DFT results

Task: estimate the ωB97X-D3(BJ) result for gaseous W(C2H4)(CO)5⁻ (doublet, in loosely held pieces, anion of: pentacarbonyl(ethylene)tungsten).
Answer: shortest W-C distance 1.949 Å